First-principles data

Calculations on the band of the Si-O stretch of OH bonded to Si (mixed with the bend of OH bonded to Si; motion of the slab's own bonds; the lower in wavenumber of 2 such; 2 modes per cell) at the reacting site after the step O-H* + MoOCl4 → O-MoOCl3* + HCl on α-cristobalite SiO2(101) with 4.9 single silanols per nm² (1.6 nm² cell) with r2SCAN+rVV10 (remark: such values missed their lab check in r2SCAN+rVV10; the product may have lower forms; less sure, as it couples to atoms that were held) yield a ν̃_harm of the band's lowest-wavenumber component of 881 cm⁻¹ and an ω_harm (highest mode of the band) of 900 cm⁻¹.
Calculations on the band of the bend of SiH bonded to Ge and two Si (2 modes per cell) beside the reacting site before the step BH3(g) → BH2* + H* (at two bonded surface atoms (bare Ge and bare Ge)) on (110)-oriented silicon with hydrogen surface termination outside the reaction site (1.3 nm² cell) with r2SCAN+rVV10 yield a ν̃_harm of the band's lowest-wavenumber component of 609 cm⁻¹ and an ω_harm (highest mode of the band) of 639 cm⁻¹.
With r2SCAN+rVV10, we obtain for the band of the Al-O stretch of OH bonded to two Al (5 modes per cell) at the reacting site before the step O-H* + O-HfCl3* → (O)2HfCl2* + HCl (earlier: HfCl4 binds at O-H and loses Cl as HCl) on hydroxyl-terminated α-Al2O3(0001) (15.3 μ-OH/nm²) (1.4 nm² cell) (remark: such values missed their lab check in r2SCAN+rVV10; less sure, as it couples to atoms that were held) a ν̃_harm of the band's lowest-wavenumber component of 671 cm⁻¹, an ω_harm (highest mode of the band) of 711 cm⁻¹, a harmonic vibrational frequency for an electric field normal to the surface of 703 cm⁻¹ and a harmonic IR band position for light polarized parallel to the surface of 697 cm⁻¹.